{"formula": "Bi2Sb2Se3Te3", "sg": "P2/m", "xc": "HSE06+D3", "calculated band gap [eV]": 0.3}
{"formula": "(110)-oriented V3Ir surface", "sg": "Fm-3m", "case": "8.4 Å film", "xc": "GAM", "calculated band gap [eV]": 0.0, "lab value": "bulk V3Ir (A15, Pm-3n): band gap 0 eV (a metal, no gap)"}
{"formula": "YSc4Ir5", "sg": "P4/mmm", "xc": "N12", "calculated band gap [eV]": 0.0}
{"formula": "(100)-oriented CdHg2S3 surface", "sg": "Imm2", "case": "4.1 Å film", "xc": "r²SCAN", "calculated band gap [eV]": 1.7}
{"formula": "(11-20)-oriented HgSbAs surface", "sg": "P3m1", "case": "21.8 Å film", "xc": "PBEsol", "calculated band gap [eV]": 0.0}
{"formula": "Ga2S2Te", "sg": "Cc", "xc": "r2SCAN+D4", "calculated band gap [eV]": 2.2}
{"formula": "YMn2Ga4", "sg": "I4/mmm", "xc": "PBEsol", "calculated band gap [eV]": 0.0}
{"formula": "Ag2HgGeSSe3", "sg": "Cm", "xc": "HSE06", "calculated band gap [eV]": 0.7}
{"formula": "TiV3Mo4Pd4", "sg": "I4mm", "xc": "HSE06", "calculated band gap [eV]": 0.0}
{"formula": "(11-20)-oriented Ga2Al2NP3 surface", "sg": "R3m", "case": "7.3 Å film", "xc": "HISS", "calculated band gap [eV]": 2.6}
{"formula": "PtNi2Si4", "sg": "R-3m", "case": "(11-20) surface, 3.7 Å film", "xc": "PBEsol+DMFT", "calculated band gap [eV]": 0.0}
{"formula": "Ac4O4BrCl3", "sg": "I4mm", "xc": "RS-DDH", "calculated band gap [eV]": 6.6}
{"formula": "(110)-oriented Ni3ZnAl2 surface", "sg": "P4/mmm", "case": "6.1 Å film", "xc": "HISS", "calculated band gap [eV]": 0.0}
{"formula": "(10-10)-oriented C14 MgIr2 surface", "case": "13.4 Å film", "xc": "r2SCAN+SOC", "calculated band gap [eV]": 0.0}
{"formula": "ScRu4Sn3", "sg": "I4/mmm", "case": "(100) surface, 11.2 Å film", "xc": "r²SCAN", "calculated band gap [eV]": 0.0}
{"formula": "(010)-oriented PuOsB4 surface", "sg": "Cmmm", "case": "14.1 Å film", "xc": "HSE06", "remark": "not the ground state", "calculated band gap [eV]": 0.0}